- monoclinic hafnium(IV) oxide, Br dopant on an O site (BrO), net charge -1, at the O lattice position having 3 Hf atoms 2.04 to 2.14 Å away: r2SCAN Bader charge of Hf (one atom 2.5 Å from the defect's centre, the lower in value of 2 sorts there) 2.15 e, Bader charge of Hf (one atom 2.5 Å from the defect's centre, the higher in value of 2 sorts there) 2.55 e, Bader charge of O (one atom 2.6 Å from the defect's centre) -1.29 e, Bader charge of Hf (one atom 2.7 Å from the defect's centre) 2.58 e, Bader charge of O (one atom 2.7 Å from the defect's centre, the lower in value of 2 sorts there) -1.37 e, Bader charge of O (one atom 2.7 Å from the defect's centre, the higher in value of 2 sorts there) -1.30 e